First-principles data

PBEsol+D3(BJ) predicts that NaLaOsH$_6$ [F$\bar{4}$3m, No. 216] has a lowest zone-centre optic mode frequency (negative when imaginary) of 146.3 cm^-1, a ⟨ε$_∞$⟩ of 5.582, a n$_∞$ (orientational average) of 2.363 and a birefringence Δn (n$_e$ − n$_o$) of 0.000.